Simulation summary

Q: What does DFT-r2SCAN give for Sc3La2Na (No. 164)?
A: The ΔHf is 0.12 eV per atom.

Task: estimate the DFT-PBEsol result for Ti6C5O (No. 123).
Answer: shear modulus 193 GPa and Young's modulus 466 GPa

Q: What does HSE06+D3 give for Al2RbSbTe2 (No. 115)?
A: The ΔHf is -0.64 eV per atom.

Q: What does DFT-r2SCAN give for NaAg3Hg2Ge2S8 (P-4)?
A: The hydrogenic donor binding energy is 14.8 meV, the donor Bohr radius is 37.5 Å and the static dielectric constant for point-charge screening is 13.0.